Calculated properties

Rb2FeCrSe4 (space group Fddd)
functional: HSE06
computed band gap: 1.61 eV

EuMn₂P₂ (space group #164)
functional: r²SCAN
Eu-site Vzz: -1.90 ×10²¹ V/m²
asymmetry parameter η of the Eu EFG tensor: 0.00
abs(CQ) for Eu: 41.6 MHz
maximum europium nuclear quadrupole resonance (NQR) frequency: 12.5 MHz
Mn-site Vzz: -1.64 ×10²¹ V/m²
asymmetry parameter η of the Mn EFG tensor: 0.00

Na₂CeMnSe₄ (space group #10)
functional: r²SCAN
number of electrons in occupied 5d states per Ce atom: 2.1
number of electrons in occupied 4f states per Ce atom: 1.0
occupied Ce 4f band centre relative to the VBM: -1.24 eV
number of electrons in occupied 3d states per Mn atom: 5.3
occupied Mn 3d band centre relative to the VBM: -2.90 eV
number of electrons in occupied 4p states per Se atom: 4.8

VRuP₂ (space group #26)
functional: r²SCAN
maximum integrated spin magnetization within an atomic sphere: 0.65 Bohr magnetons
energy of the lowest competing magnetic order relative to the lowest altermagnetic order: -9.2 meV per magnetic atom

Ca2NiPt4Sn3 (space group P-4m2), 119Sn Mössbauer spectrum
functional: r²SCAN
site-averaged isomer shift δIS (CaSnO₃ or SnO₂ reference): 1.63 mm/s

CeRu₃Si₂ (space group #191)
functional: r²SCAN
hydrostatic bulk modulus: 181 GPa

IrP₄ (space group #14)
functional: HSE06
computed band gap: 0.00 eV

CuZnPu2O8 (space group Cmmm)
functional: r²SCAN+U
Cu-site Vzz: 12.4 ×10²¹ V/m²
asymmetry parameter η of the Cu EFG tensor: 0.35
abs(CQ) for Cu: 66.0 MHz
maximum copper nuclear quadrupole resonance (NQR) frequency: 33.7 MHz
Zn-site Vzz: -12.6 ×10²¹ V/m²
asymmetry parameter η of the Zn EFG tensor: 0.15